First-principles data

Compound	Space group	Case	Method	E_vac − EF [eV]
(101̄0)-oriented trigonal Ta₂NbC₃ surface	P3̄m1, No. 164	d_slab = 11.0 Å	GGA-PBE	4.21